Computed values

Ba2SiO2S2 [P21/m] was studied in HSE12s, where its calculated energy band gap equals 4.5 eV. Within r2SCAN+D3(BJ)-ATM, a neutral Al vacancy (site 2 of 2) in In4GaAl2As7 [R3m] (42-atom cell) (remark: doubtful) is found to have a net μ_spin per cell of 0.111 μ_B and a maximum local spin moment of 0.017 μ_B. A slab model of the (110) surface of BiTaTi₂ (about 12 Å thick) was studied in PBEsol, where its average DOS within approximately ±0.2 eV of the Fermi level equals 0.872 states/eV per atom. BaIn₃Zn [#107] was studied in r2SCAN, where its average DOS within approximately ±0.4 eV of the Fermi level equals 0.348 states/eV per atom. Within r2SCAN, Al₄Ga₃N₇ [#160] is found to have a cell parameter a of 3.129 Å and a c lattice constant of 53.66 Å. the SbSc₂Te(112̄0) surface [#194] (4.1 Å film) was studied in r2SCAN, where its average DOS within approximately ±0.2 eV of the Fermi level equals 0.740 states/eV per atom. Within PBEsol, S at the Se position (S_Se) in In₃Se [#166] (1 in 7) is found to have an average DOS within approximately ±0.4 eV of the Fermi level of 0.395 states/eV per atom. Fe at the Nb position (Fe_Nb) in Nb₄O₅ [#137] (1 in 16) was studied in HSE06, where its spin polarisation in the vicinity of the Fermi level equals -10.79 %, its net μ_spin per cell equals 1 μ_B and its maximum local spin moment equals 3.451 μ_B. Within TM, the CsPdRbSe₂(010) surface [#44] (11.4 Å film) is found to have an ionization energy of 3.9 eV. Within HSE06+D3(BJ), Hf₃PtS₄Te₄ [#10] is found to have an average DOS within approximately ±0.4 eV of the Fermi level of 0.196 states/eV per atom. Within HSE06, a neutral vacancy on the Ga sublattice (V_Ga) in Ga₂Sc₅Te [#69] (32-atom cell) is found to have an average DOS within approximately ±0.4 eV of the Fermi level of 0.825 states/eV per atom. Within HSE06, a neutral vacancy on the Ga sublattice (v_Ga) (site 2 of 2) in AuGa₃V₁₂ [#47] (32-atom cell, from the pure elements) (remark: doubtful: it includes the strain energy of another functional's geometry) is found to have a formation enthalpy of 4.0 eV. A neutral vacancy on the Sn sublattice (V_Sn) in Al₂SnTe [#122] (32-atom cell, from the pure elements) was studied in PBEsol+D3 (remark: doubtful: it includes the strain energy of another functional's geometry), where its formation enthalpy equals 2.7 eV. Within SevenNet-l3i5 (machine-learned potential), the C₃NTi₂V₂(112̄0) surface [#166] (4.4 Å film) is found to have a specific surface energy of 3.2 J m⁻². the CdPb₂S₃(001) surface [#63] (5.8 Å film) was studied in r2SCAN+SOC, where its calculated energy band gap equals 1.7 eV. N₃Nb₂Zr [#187] was studied in r2SCAN, where its cell parameter a equals 3.029 Å and its c lattice constant equals 16.72 Å.